First-principles data

Calculations on the combined attack of HF and H<sub>3</sub>O⁺ in water that cleaves the W–N bond of the oxidized tungsten nitride surface model WO<sub>2</sub>(OH)-NHWO<sub>2</sub>OH (3 further explicit waters, etchant at 1 mol/L, its parts already together, an alternative to the lowest path found, a path on which the metal first binds the new group) with LC-ωPBE-D3(BJ)/SMD//B3LYP-D4 (remark: this method missed its lab check; the metal has fewer neighbors than in many solids, so may react far more easily than its film; the metal may hold too few waters; ωB97M-V's barriers on metals are below measured ones; forms with a further bridge, which can be much lower, were left out) yield an effective activation Gibbs energy at 25 °C (maximum rise above the lowest preceding minimum, reactants included) of 33.6 kJ mol⁻¹. Calculations on HI* → H* + I* on CO-precovered Mo(110) (12.5 CO/nm²) (1.12 nm² cell) with harmonic transition-state theory on RPBE//rev-vdW-DF2 (remark: the saddle is mainly another motion than the bond's breaking) yield a log10(k<sub>f</sub>/s⁻¹) at 200 °C of -10.3, a log10(k<sub>f</sub>/s⁻¹) at 300 °C of -6.6, a log10(k<sub>f</sub>/s⁻¹) at 400 °C of -3.9, a lg(k<sub>rev</sub>/s⁻¹) at 300 °C, site-normalised, unit coverages of -0.5 and a log10 of the reactive sticking probability at 300 °C, assuming no blocking by the layer of -21.1.